Computed values

formula	symmetry	system	theory	result
Y2GeO5	C2/c	(10-1) surface, ending in O over O and Y, from the bulk band edges	r²SCAN	electron affinity 2.54 eV
AlCuTeSe	Cc, monoclinic	(11-1) facet, Cu-terminated, with Se and Cu beneath, from the bulk band edges	r²SCAN	ionization energy 5.04 eV
Zn5NbTi6	Cmmm, orthorhombic	(010) facet, Ti2Zn2-terminated, with Ti2NbZn beneath	r²SCAN	work function 4.31 eV
ZnSeO3	Pnma, orthorhombic	F replacing O (FO), site 8d at 0.19 0.08 0.37	DD-RSH-CAM	transition level above valence band (+1/0) 3.18 eV; transition level below conduction band (+1/0) 3.14 eV; transition level above valence band (0/-1) 4.08 eV; transition level below conduction band (0/-1) 2.24 eV